* Cu$_{2}$Al$_{2}$SeS$_{3}$ in C2: rev-vdW-DF2 (remark: doubtful: it includes the strain energy of another functional's geometry) ΔH$_{mix}$ relative to CuAlSe$_{2}$ (I$\bar{4}$2d) and CuAlS$_{2}$ (I$\bar{4}$2d) 5.370 meV per atom